Simulation summary

When the (100) surface of ScGaO3 [C2/m] is calculated with the study of adsorption in HSE06+D4 (starting from r²SCAN's structures), the adsorption energy of F by HSE06+D4 is 2.26 eV.

We ran the study of adsorption in HSE06+D4 (starting from r²SCAN's structures) on ThZrO4 (11-1) [P2/c] and found that its adsorption energy of F by HSE06+D4 is 1.19 eV.

When Th7Zr3O20 (001) [P-1] is calculated with the study of adsorption in HSE06+D4 (starting from r²SCAN's structures), the adsorption energy of F by HSE06+D4 is 1.50 eV.

When CaZnHf2O6 (0001) [R-3] is calculated with the study of adsorption in HSE06+D4 (starting from r²SCAN's structures), the adsorption energy of F by HSE06+D4 is 2.49 eV.

When the (001) surface of Hf3ZrO8 [I-42m] (slab: large) is calculated with the study of adsorption in HSE06+D4 (starting from r²SCAN's structures) (remark: on one of two sides that nearly tie), the adsorption energy of F by HSE06+D4 is 1.30 eV.

When θ-Al2O3 (100) is calculated with the study of adsorption in HSE06+D4 (starting from r²SCAN's structures), the adsorption energy of F by HSE06+D4 is 2.45 eV.